{"formula": "Hf2TiSe4Te2", "sg": "P3m1", "xc": "PBEsol", "remark": "doubtful: it includes the strain energy of another functional's geometry", "energy of formation [eV/atom]": -1.10}
{"formula": "Sb2OS2", "sg": "C2/m", "xc": "SCAN", "calculated smallest direct gap [eV]": 1.453}
{"formula": "Bi2InSbTe6", "sg": "Cm", "case": "sheet, 1 layer", "xc": "PBE+D3(BJ)", "cleavage energy [J/m2]": 0.46}
{"formula": "PbCdSSe", "sg": "R3m", "case": "(11-20) face, 8.5 Å film", "xc": "PBE0@PBE", "ionization energy [eV]": 6.24}